triclinic C₃H₅N₉ [P-1] by r2SCAN+rVV10 -> rms atomic displacement of carbon per Cartesian direction at 298 K 0.142 Å, rms atomic displacement of hydrogen per Cartesian direction at 298 K 0.203 Å, rms atomic displacement of nitrogen per Cartesian direction at 298 K 0.166 Å
AgBiW2O8 [I-4] by r²SCAN -> vibrational free energy at 50 K 62 meV atom⁻¹, vibrational free energy at 100 K 58 meV atom⁻¹, vibrational free energy at 200 K 43 meV atom⁻¹, vibrational free energy at 298 K 20 meV atom⁻¹, vibrational free energy at 600 K -88 meV atom⁻¹, vibrational free energy at 1000 K -285 meV atom⁻¹
monoclinic SrGe₃S₄ [Pm] by r²SCAN (remark: signs depend on the cell's orientation) -> bare electronic contribution to r33 1.34 pm/V, bare electronic contribution to r62 0.40 pm/V, bare electronic contribution to r23 0.27 pm/V, bare electronic contribution to r53 -0.19 pm/V, bare electronic contribution to r31 -0.17 pm/V, bare electronic contribution to r51 -0.22 pm/V
rhombohedral CaSbO₃ [R3] by r²SCAN -> infrared intensity sum 4294 km/mol, highest polar longitudinal optical phonon frequency 707 1/cm